Computed values

Q: What does r2SCAN, for the best-conducting or the mean polarisation give for Li5HgBi in No. 160 (wavelength: 555, thickness: 10)?
A: The ħω at interband Im ε = 1 (best-conducting or mean polarization) is 0.65 eV.

Task: estimate the r2SCAN+rVV10, for the best-conducting or the mean polarisation result for Ca2GaN in Cmcm.
Answer: ħω at interband Im ε = 1 (best-conducting or mean polarization) 0.36 eV